Simulation summary

formula, space group, case, experiment, functional, remark, static dielectric constant ε_0
yttrium scandium oxide YScO₃, P3m1, -, YScO3 (amorphous): static permittivity = 17 (film), PBE, -, 25
magnesium zinc oxide MgZnO₂, Pmn2₁, -, -, PBE, -, 8
3R-WS₂, R3m, under biaxial strain of -2.25% in the (0001) plane, -, r2SCAN+D3(BJ), -, 11
Sn2GeSiO8, Cmmm, "+2.4% uniaxial strain along [001], other dimensions held", -, PBEsol, doubtful, 15